Calculated properties

CsCl-type PdMn, +3% isotropic strain within the (110) plane; r2SCAN; net spin moment: 0.00 μB per atom
Li2HfMoO6 in No. 146; PET-OMAD-S (machine-learned potential); compression modulus: 109 GPa
ScGaP2 in R-3m; PBEsol; formation energy per atom: -0.62 eV per atom
Ge2SeCTe5 in No. 156; MACE-MPA-0 (machine-learned potential) (remark: doubtful: it includes the strain energy of another functional's geometry); formation energy per atom: 0.45 eV per atom
Ti2SiO2 in I-4m2; PBE+D3(BJ) (remark: without LO-TO splitting); highest phonon wavenumber at q = 0 (without LO–TO splitting): 660 1/cm
GeSi3 in P3m1, +2% biaxial strain in the (10-10) plane; LDA; lowest Γ-point phonon frequency excluding acoustic modes (imaginary reported as negative): 88.97 1/cm
SiSn in No. 40; MS2 (remark: doubtful); DOS near E_F (about ±0.2 eV): 0.044 states/eV per atom
Ti3VO6 in No. 6, +1% uniaxial strain parallel to [010]; PBEsol; mean atomic volume: 10.5 Å3/atom
TiZrPTe2, freestanding sheet; PBE; workfunction: 4.99 eV
La2AgPbSi2 in No. 44; PBEsol; computed bandgap: 0.00 eV
CaLuB6C6 in No. 160; PBEsol (remark: doubtful); DOS near E_F (about ±0.4 eV): 0.252 states/eV per atom
NiAs-type chromium monotelluride, FM state; LDA; net spin moment: 1.88 μB per atom [observed: CrTe (P63/mmc): saturation moment per atom = 1.25 μB (0 K)]